First-principles data

| formula | space group | functional | result |
|---|---|---|---|
| BaNi<sub>4</sub>In<sub>6</sub> | I-42m | r2SCAN | electric field gradient V<sub>zz</sub> at Ba 7.90 ×10²¹ V/m²; EFG asymmetry (Ba) 0.00; magnitude of the Ba quadrupole coupling constant 45.1 MHz; highest nuclear quadrupole resonance frequency of barium 22.5 MHz; electric field gradient V<sub>zz</sub> at Ni -2.39 ×10²¹ V/m²; EFG asymmetry (Ni) 0.05 |
| Pt<sub>2</sub>Zn<sub>3</sub>In<sub>2</sub> | P6<sub>3</sub>/mmc | r2SCAN | electric field gradient V<sub>zz</sub> at In -1.79 ×10²¹ V/m²; EFG asymmetry (In) 0.00; magnitude of the In quadrupole coupling constant 33.4 MHz; highest nuclear quadrupole resonance frequency of indium 5.57 MHz |
| CaYCuAs2 | P63mc | r2SCAN | electric field gradient V<sub>zz</sub> at Ca -0.12 ×10²¹ V/m²; EFG asymmetry (Ca) 0.00; magnitude of the Ca quadrupole coupling constant 0.121 MHz; highest nuclear quadrupole resonance frequency of calcium 0.026 MHz; electric field gradient V<sub>zz</sub> at Y 0.56 ×10²¹ V/m²; EFG asymmetry (Y) 0.00 |
| Ca2NF | R3m | r2SCAN | electric field gradient V<sub>zz</sub> at N 0.72 ×10²¹ V/m²; EFG asymmetry (N) 0.00; magnitude of the N quadrupole coupling constant 0.357 MHz; highest nuclear quadrupole resonance frequency of nitrogen 0.267 MHz; electric field gradient V<sub>zz</sub> at F -1.34 ×10²¹ V/m²; EFG asymmetry (F) 0.00 |
| Y<sub>2</sub>MgCu | Cmcm | r2SCAN | electric field gradient V<sub>zz</sub> at Cu 1.93 ×10²¹ V/m²; EFG asymmetry (Cu) 0.09; magnitude of the Cu quadrupole coupling constant 10.3 MHz; highest nuclear quadrupole resonance frequency of copper 5.15 MHz |
| SrMgAuGa<sub>2</sub> | Imm2 | r2SCAN | electric field gradient V<sub>zz</sub> at Sr 4.42 ×10²¹ V/m²; EFG asymmetry (Sr) 0.12; magnitude of the Sr quadrupole coupling constant 32.6 MHz; highest nuclear quadrupole resonance frequency of strontium 5.42 MHz; electric field gradient V<sub>zz</sub> at Mg -0.40 ×10²¹ V/m²; EFG asymmetry (Mg) 0.34 |
| Rb<sub>2</sub>MgSnF<sub>6</sub> | Fm-3m | r2SCAN | electric field gradient V<sub>zz</sub> at Rb 0.00 ×10²¹ V/m²; electric field gradient V<sub>zz</sub> at Mg 0.00 ×10²¹ V/m²; electric field gradient V<sub>zz</sub> at Sn 0.00 ×10²¹ V/m²; electric field gradient V<sub>zz</sub> at F 4.34 ×10²¹ V/m²; EFG asymmetry (F) 0.00 |
| Mg<sub>2</sub>ZnGa<sub>3</sub> | Fmmm | r2SCAN | electric field gradient V<sub>zz</sub> at Zn 6.65 ×10²¹ V/m²; EFG asymmetry (Zn) 0.00; magnitude of the Zn quadrupole coupling constant 19.6 MHz; highest nuclear quadrupole resonance frequency of zinc 5.89 MHz |
| GdPtP | P-6m2 | r2SCAN | electric field gradient V<sub>zz</sub> at Gd -1.04 ×10²¹ V/m²; EFG asymmetry (Gd) 0.00; magnitude of the Gd quadrupole coupling constant 31.9 MHz; highest nuclear quadrupole resonance frequency of gadolinium 15.9 MHz; electric field gradient V<sub>zz</sub> at P -4.53 ×10²¹ V/m²; EFG asymmetry (P) 0.00 |
| cubic potassium hexabromorhenate(IV) | - | r2SCAN+rVV10 | electric field gradient V<sub>zz</sub> at K 0.006 ×10²¹ V/m²; EFG asymmetry (K) 0.00; magnitude of the K quadrupole coupling constant 0.0083 MHz; highest nuclear quadrupole resonance frequency of potassium 0.0041 MHz; electric field gradient V<sub>zz</sub> at Br 30.4 ×10²¹ V/m²; EFG asymmetry (Br) 0.01 |
| AgTa<sub>2</sub>Te<sub>4</sub> | Pm | r2SCAN+rVV10 | electric field gradient V<sub>zz</sub> at Ag -8.17 ×10²¹ V/m²; EFG asymmetry (Ag) 0.26 |
| PbTiSiO<sub>5</sub> | C2/c | r2SCAN | electric field gradient V<sub>zz</sub> at Si 0.62 ×10²¹ V/m²; EFG asymmetry (Si) 0.73 |
| BaIrSb2 | R-3m | r2SCAN+rVV10 | electric field gradient V<sub>zz</sub> at Ba 2.52 ×10²¹ V/m²; EFG asymmetry (Ba) 0.00; magnitude of the Ba quadrupole coupling constant 14.4 MHz; highest nuclear quadrupole resonance frequency of barium 7.19 MHz; electric field gradient V<sub>zz</sub> at Sb 6.59 ×10²¹ V/m²; EFG asymmetry (Sb) 0.00 |
| Li<sub>4</sub>GaRhO<sub>6</sub> | C2 | r2SCAN | electric field gradient V<sub>zz</sub> at Ga 0.82 ×10²¹ V/m²; EFG asymmetry (Ga) 0.44; magnitude of the Ga quadrupole coupling constant 3.39 MHz; highest nuclear quadrupole resonance frequency of gallium 1.75 MHz; electric field gradient V<sub>zz</sub> at Rh -5.06 ×10²¹ V/m²; EFG asymmetry (Rh) 0.33 |
| Ba<sub>3</sub>S<sub>4</sub>Br<sub>2</sub> | C2/c | r2SCAN+rVV10 | electric field gradient V<sub>zz</sub> at Br -4.21 ×10²¹ V/m²; EFG asymmetry (Br) 0.67; magnitude of the Br quadrupole coupling constant 31.4 MHz; highest nuclear quadrupole resonance frequency of bromine 16.8 MHz |
| RbNaInI3 | P21/m | r2SCAN+rVV10 | electric field gradient V<sub>zz</sub> at Rb 1.61 ×10²¹ V/m²; EFG asymmetry (Rb) 0.44; magnitude of the Rb quadrupole coupling constant 5.21 MHz; highest nuclear quadrupole resonance frequency of rubidium 2.69 MHz; electric field gradient V<sub>zz</sub> at Na -0.31 ×10²¹ V/m²; EFG asymmetry (Na) 0.49 |